m-HfO2 (110) slab in vacuum (P21/c, 8 cation layers), 38 Å² surface cell, 3 HF added to each of the top and bottom faces / r2SCAN+rVV10 (remark: not checked against measurements) / Δd_1,2/d_bulk (cation layers counted from the surface, average of both surfaces): 4.2 % / Δd_2,3/d_bulk (cation layers counted from the surface, average of both surfaces): -2.2 % / Δd_3,4/d_bulk (cation layers counted from the surface, average of both surfaces): 2.4 % / Δd_4,5/d_bulk (cation layers counted from the surface, average of both surfaces): -1.1 %
free-standing Hf0.5Zr0.5O2 slab (parent phase: polar orthorhombic Pca21, orientation: (011), cation layers: 8), P along c, Hf and Zr ordered on alternate planes, 1×2 in-plane supercell, transfer of 1 O²⁻ per 75 Å² from the negative side to the positive side / r2SCAN+rVV10 (remark: not checked against measurements) / interlayer relaxation between cation layers 1 and 2 relative to the bulk (numbered from the positive polar surface): -16.7 % / interlayer relaxation between cation layers 2 and 3 relative to the bulk (numbered from the positive polar surface): 5.0 % / interlayer relaxation between cation layers 3 and 4 relative to the bulk (numbered from the positive polar surface): -2.4 % / interlayer relaxation between cation layers 4 and 5 relative to the bulk (numbered from the positive polar surface): 1.3 % / interlayer relaxation between cation layers 5 and 6 relative to the bulk (numbered from the positive polar surface): -1.9 % / interlayer relaxation between cation layers 6 and 7 relative to the bulk (numbered from the positive polar surface): 5.1 %
m-ZrO2 (-111) slab in vacuum (P21/c, 8 cation layers), clean slab / r2SCAN+rVV10 (remark: this method missed its lab check) / Δd_1,2/d_bulk (cation layers counted from the surface, average of both surfaces): 0.5 % / Δd_2,3/d_bulk (cation layers counted from the surface, average of both surfaces): 0.1 % / Δd_3,4/d_bulk (cation layers counted from the surface, average of both surfaces): 0.2 % / Δd_4,5/d_bulk (cation layers counted from the surface, average of both surfaces): 0.1 %